First-principles data

SrZrO₃ (Pnma), -1% [010] uniaxial strain by PBEsol → effective mass of electrons 0.67 m0
InGaAl₂N₄ (Pm) by HSE06@PBE → theoretical smallest direct gap 2.719 eV